## GaSb, Be substitutional on Ga, q = -1, point group Td
RPBE at r²SCAN's lattice results
mean Be–Sb distance over 4 neighbors of the defect Be atom in a 64-site cell with one k-point: 2.457 Å